Computed values

Task: estimate the TM result for Hg<sub>5</sub>Se<sub>4</sub>Te (R3m) (uniaxial ε_[0001] = +2.4%, ε<sub>⊥</sub> = 0).
Answer: computed E<sub>g</sub> 0.00 eV

Task: estimate the DFT (r2SCAN) result for MgSiF<sub>6</sub> (Fm-3m).
Answer: atomic volume 12.3 Å3/atom

Q: What does DFT (r2SCAN) give for YTiPO (P4/nmm) (lattice parameters set to YRuPO values)?
A: The phonon-induced electrical resistivity parallel to the basal plane at room temperature is 32.17 micro-ohm cm, the phonon resistivity ρ<sub>ph</sub> parallel to c at room temperature is 1198 micro-ohm cm, the λ is 0.604 and the electron mean free path λ (300 K) is 5.218 nm.

Q: What does MS-B86bl give for cubic TiC?
A: The computed E<sub>g</sub> is 0.00 eV.

Task: estimate the WC result for RbY<sub>2</sub>CsS<sub>4</sub> (P-6m2).
Answer: electron effective mass 0.54 m_e

Task: estimate the vdW-DF-cx result for Li<sub>2</sub>ZnBr<sub>2</sub>Cl<sub>2</sub> (Cmm2).
Answer: atomic volume 25.3 Å3/atom

Task: estimate the DFT (r2SCAN) result for MnP-type NiGe (-3% axial strain in the [010] direction).
Answer: intrinsic resistivity at 300 K 11.6 micro-ohm cm
Experimentally, NiGe (Pnma) has a resistivity of 15 μΩ cm (film).

Q: What does EAM (force field) give for W<sub>2</sub>NiAl<sub>3</sub> (R-3m) (uniaxial ε_[0001] = -4.5%, ε<sub>⊥</sub> = 0) (remark: doubtful: it relaxed to a cell whose proportions differ from the given one's by over 8%)?
A: The strain energy per atom is 27.70 meV atom⁻¹ and the uniaxial tensile stress (negative in compression) is -13.38 GPa.